First-principles data

Crystal  Space group  System  Theory  Remark  Substitution energy E<sub>sub</sub> [eV]
CaBe2Ge2  Cmme  Al substituting for Be (4-fold site), 1 in 12  SevenNet-0 (machine-learned potential)  -  -0.01
Ti4AlC2As  P-6m2  Si substituting for Al, 1 in 4  PET-OMAD-S (machine-learned potential)  -  -0.51
tetragonal HfZrGe<sub>2</sub>O<sub>8</sub>  No. 119  point defect Al<sub>Ge</sub> (site 1 of 2), on 1 of 6 sublattice sites  LAK  doubtful: it includes the strain energy of another functional's geometry  -1.03
rhombohedral Al<sub>2</sub>AsSb  No. 160  point defect Si<sub>Al</sub> (next to 3 As and 1 Sb), on 1 of 14 sublattice sites  PET-MAD-S 1.6 (machine-learned potential)  -  1.47
WMo3Se8  Pmm2  Bi substituting for Mo (site 2 of 3), 1 in 6  PET-OMat-S+D3(BJ) (machine-learned potential)  -  4.85
triclinic InAl<sub>2</sub>Sb<sub>3</sub> (indium aluminum antimonide)  No. 1  point defect Ge<sub>Al</sub> (site 4 of 4), on 1 of 8 sublattice sites  LAK  doubtful: it includes the strain energy of another functional's geometry  1.16
trigonal WMoSSe<sub>3</sub>  No. 156  point defect Ga<sub>W</sub> (next to 3 S and 3 Se), on 1 of 6 sublattice sites  PET-OMat-S+D3(BJ) (machine-learned potential)  -  3.41
trigonal InGa<sub>3</sub>Se<sub>2</sub>S<sub>2</sub>  No. 156  point defect As<sub>Se</sub> (site 1 of 2), on 1 of 8 sublattice sites  SevenNet-l3i5+D3(BJ) (machine-learned potential)  -  1.29
NiSi2  Fm-3m  Ge substituting for Si, 1 in 16  r²SCAN  -  0.50
YSi2NbO8  I-4  F substituting for O (site 1 of 2), 1 in 16  AM05  doubtful: it includes the strain energy of another functional's geometry  0.32
In4Al4P4Sb3As  R3m  Pb substituting for In (next to 3 P and 1 Sb), 1 in 8  PBE  -  1.19
trigonal Se  No. 154  point defect Sb<sub>Se</sub>, on 1 of 27 sublattice sites  PBE+D3(BJ)  doubtful  -0.14
La4Sb3  I-43d  In substituting for Sb, 1 in 12  PBEsol  -  1.77
orthorhombic TiMo<sub>2</sub>TaS<sub>8</sub> (titanium molybdenum tantalum sulfide)  No. 25  point defect Cl<sub>S</sub> (next to 1 Mo and 2 Ti), on 1 of 32 sublattice sites  PET-OMat-S (machine-learned potential)  doubtful: it includes the strain energy of another functional's geometry  -1.03
MgSiTe3  R3m  Al substituting for Si, 1 in 7  rVV10  -  -1.13
rhombohedral MgCdSn<sub>2</sub>O<sub>6</sub> (magnesium cadmium tin oxide)  No. 146  point defect Sb<sub>Cd</sub>, on 1 of 4 sublattice sites  PET-OMat-S+D3(BJ) (machine-learned potential)  -  1.09